We ran HSE12 on Cs2 I6 Po1 in Fm3̄m, #225 ((110) in-plane biaxial strain of +3%) and found that its computed bandgap is 2.57 eV.
When Ag1 I1 Mg2 O6 in R3, #146 is calculated with SCAN, the computed bandgap is 0.87 eV.
We ran DFT-r2SCAN on Ge1 Li2 S4 Zn1 in Ama2, #40 and found that its computed bandgap is 3.01 eV. Experimentally, Ge1 Li2 S4 Zn1 (β, monoclinic, Pc) has a band gap of 3.49 eV.
We ran LAK on Co7 Fe1 in Fm3̄m, #225 and found that its computed bandgap is 0.00 eV.
When Ba2 Ga2 Mn1 O6 in R3̄m, #166 is calculated with DFT-PBEsol, the computed bandgap is 0.34 eV.
We ran DFT-PBEsol on CuSO4 in I-4 (on the lattice of AgSO4) (remark: doubtful: the cells may be in different spin or electronic states, so their differences needn't come from the stated change) and found that its computed bandgap is 0.44 eV.
We ran optPBE-vdW on Mg5 Y1 in P4/mmm, #123 and found that its computed bandgap is 0.00 eV.
We ran AM05 on ZnSe in Fm-3m (at 2 GPa) and found that its computed bandgap is 0.00 eV. In the lab, ZnSe (zincblende, F-43m) at ambient pressure shows a band gap of 2.71 eV (300 K).
We ran r²SCAN+rVV10 on Mo2 S1 Se3 in Cm, #8 (under an applied pressure of 0.5 GPa) and found that its computed bandgap is 0.00 eV.
When S2I in C2/m is calculated with rev-vdW-DF2, the computed bandgap is 0.72 eV.
We ran r²SCANh on Ag1 O3 V1 in R3̄, #148 and found that its computed bandgap is 2.55 eV.
When Au1 Cu2 Sn1 in R3m, #160 (under an applied pressure of 2.5 GPa) is calculated with DFT-HSE06, the computed bandgap is 0.00 eV.
When Ag1 Al1 Cd2 Te4 in I4̄2m, #121 is calculated with PBE0, the computed bandgap is 2.36 eV.
We ran DFT-r2SCAN on Co1 La1 in P6₃/mmc, #194 ((0001) in-plane biaxial strain of -0.5%) and found that its computed bandgap is 0.00 eV.
We ran DSH on Al1 Na1 S4 Si1 in I4̄, #82 and found that its computed bandgap is 6.05 eV.
When C2H4N2Se2 in P21/c is calculated with MS1, the computed bandgap is 2.05 eV.